Computed values

MACE-MPA-0 (machine-learned potential) run on Cd3Pb (Pm-3m) (remark: doubtful: the cell and its end members may not have kept one structure) finished: energy of mixing from Pb and Cd in the Fm-3m structure = 44.61 meV/atom